Computed values

formula, space group, case, functional, frequency of the lowest Γ-point optical mode (negative values denote imaginary frequencies) [cm-1]
AlGaPSb, #160, -1.5% biaxial strain in the (10-10) plane, PBEsol, 59.60